Calculated properties

formula; symmetry; system; theory; remark; result; lab value
lithium tellurite; P321; -; MACE-MPA-0 (machine-learned potential); without LO-TO splitting; highest zone-center phonon 724 cm⁻¹; -
NbPd2Al intermetallic; P4/mmm; -; HSE; -; elastic Debye temperature 381.2 K; -
MgZn5S4Te2; Cm; on the lattice of CdZn5S4Te2; r²SCAN; without LO-TO splitting; highest zone-center phonon 336 cm⁻¹; -
ScReNi4 intermetallic; F-43m; -; HSE03; -; magnetic moment 0.7 μB per atom; -
MgTiIrPt intermetallic; I-4m2; -; MACE-MPA-0 (machine-learned potential); -; "shear modulus (Hill average) 71.86 GPa; Young's modulus (Hill average) 191.3 GPa; elastic constant C11 257.9 GPa; elastic constant C12 150.2 GPa; elastic constant C13 154.6 GPa; elastic constant C33 265.7 GPa"; -
BaCu2GeS4; P3_121; -; r²SCAN+D3(BJ)-ATM; -; "lowest optical phonon at the zone centre (negative if imaginary) 48.72 cm⁻¹; mean electronic relative permittivity 7.037; long-wavelength refractive index (mean over directions) 2.653"; -
β-trigermanium tetranitride; -; +1.2% shear, axes [1-100] and [11-20]; GGA-PBEsol; -; static dielectric constant 10; Ge3N4 (phase not stated): static permittivity 6.5 (film)
Y2PdZnO6; R-3; -; HSE; -; electron effective mass 1.51 electron masses; -
NaGeN; P63mc; -; r²SCAN; -; volume 14 Å³ per atom; -
nickel diselenide; P-3m1; -2.4% equibiaxial strain in (0001); rVV10; -; "density of states within about 0.2 eV of the Fermi level 0.533 states/eV per atom; mean Fermi velocity 4.727 10⁵ m/s; energy relative to the unstrained cell 11.15 meV/atom; mean in-plane stress, positive in tension -3.895 GPa"; -
dialuminum trisulfide; R-3c; 4 GPa; HSE; -; volume 17 Å³ per atom; -
Lu6S12Te; R-3; -; SevenNet-0 (machine-learned potential); -; volume 23 Å³ per atom; -